{"formula": "triclinic ordered AlClI0.5Br1.5", "sg": "P1", "xc": "HSE06+D3(BJ)", "average volume per atom [Å³ per atom]": 26.4}